DFT results

Cu2ZnSnSe3S (Cm) by DFT (r2SCAN) → interband ε2 (3 eV) 3.4, interband ε2 (5 eV) 6.5
Ge2 Sb2 Ti1 Zr1 (P4mm, no. 99) by DFT (r2SCAN) → interband ε2 (0.5 eV) 20, interband ε2 (0.75 eV) 16, interband ε2 (1 eV) 16, interband ε2 (1.25 eV) 16, interband ε2 (1.5 eV) 15, interband ε2 (2 eV) 23
Y3Zn4Si2 (C2/m) by DFT (r2SCAN) → interband ε2 (0.5 eV) 41, interband ε2 (0.75 eV) 23, interband ε2 (1 eV) 22, interband ε2 (1.25 eV) 26, interband ε2 (1.5 eV) 22, interband ε2 (2 eV) 14
Al10 Cu2 La1 (Fmmm, no. 69) by DFT (r2SCAN) → interband ε2 (0.5 eV) 149, interband ε2 (0.75 eV) 106, interband ε2 (1 eV) 85, interband ε2 (1.25 eV) 59, interband ε2 (1.5 eV) 43, interband ε2 (2 eV) 28
FeRu3O6 (Cmmm) by r²SCAN+U → interband ε2 (3 eV) 5.7, interband ε2 (5 eV) 4.2
As2 Ca1 Rh2 (P4/nmm, no. 129) by DFT (r2SCAN) → interband ε2 (3 eV) 6.7, interband ε2 (5 eV) 7.0
Ga16 Ir3 Y4 (P4/mmm, no. 123) by DFT (r2SCAN) → interband ε2 (0.5 eV) 27, interband ε2 (0.75 eV) 22, interband ε2 (1 eV) 26, interband ε2 (1.25 eV) 30, interband ε2 (1.5 eV) 34, interband ε2 (2 eV) 30
Au1 Cd1 O1 Rb2 (P2_1/m, no. 11) by r²SCAN+rVV10 → interband ε2 (0.5 eV) 2.2, interband ε2 (0.75 eV) 2.2, interband ε2 (1 eV) 1.5, interband ε2 (1.25 eV) 1.8, interband ε2 (1.5 eV) 1.1, interband ε2 (2 eV) 1.8
K1 Pd4 Sr1 (F-43m, no. 216) by DFT (r2SCAN) → interband ε2 (0.5 eV) 14, interband ε2 (0.75 eV) 10, interband ε2 (1 eV) 17, interband ε2 (1.25 eV) 22, interband ε2 (1.5 eV) 28, interband ε2 (2 eV) 14
Ge3 Ta5 (I4/mcm, no. 140) by DFT (r2SCAN) → interband ε2 (3 eV) 14, interband ε2 (5 eV) 14
As3 Cu1 Ge2 (Imm2, no. 44) by DFT (r2SCAN) → interband ε2 (3 eV) 16, interband ε2 (5 eV) 15
Ga4 Pd1 Sr1 (Cmcm, no. 63) by DFT (r2SCAN) → interband ε2 (0.5 eV) 105, interband ε2 (0.75 eV) 66, interband ε2 (1 eV) 43, interband ε2 (1.25 eV) 44, interband ε2 (1.5 eV) 35, interband ε2 (2 eV) 21